DFT results

RhEuSi3(100) surface in I4mm, 6.2 Å thin film / hybrid DFT (HSE06) / magnetic moment: 1.40 Bohr magnetons per atom
ReLi2I6 in P-31m / DFT-PBEsol (remark: not the ground state) / magnetic moment: 0.33 Bohr magnetons per atom
Mn4FePt3 in Pmmm / vdW-DF2 / magnetic moment: 2.03 Bohr magnetons per atom
ZnPt3Ti2 in C2/m / HSE12 / magnetic moment: 0.11 Bohr magnetons per atom
GaInCo4Y4 in P4/m / PBEsol+SOC (remark: doubtful) / magnetic moment: 0.14 Bohr magnetons per atom
Al4Ru5Cr(110) surface in P4/mmm, 4.2 Å thin film / DFT (r2SCAN) (remark: doubtful) / magnetic moment: 0.43 Bohr magnetons per atom
NiPtFe2(11-20) surface in R-3m, 5.2 Å thin film / hybrid DFT (HSE06) / magnetic moment: 1.93 Bohr magnetons per atom
CrHf2N3(001) surface in Immm, 9.2 Å thin film / hybrid DFT (HSE06) / magnetic moment: 0.59 Bohr magnetons per atom
FeCo3 in R-3m, (11-20) surface, 3.7 Å film / hybrid DFT (HSE06) / magnetic moment: 2.26 Bohr magnetons per atom
CeAgAs2 in P4/nmm, (100) surface, 4.0 Å film / DFT-PBEsol / magnetic moment: 0.16 Bohr magnetons per atom
FeY2C2(001) surface in C2/m, 22.5 Å thin film / hybrid DFT (HSE06) / magnetic moment: 0.36 Bohr magnetons per atom
Fe2CoGe in F-43m, (110) surface, 4.0 Å film / DFT-PBEsol / magnetic moment: 1.53 Bohr magnetons per atom